TaIr3Al2 (P4/mmm, #123) by HSE12s+SOC → calculated band gap 0.00 eV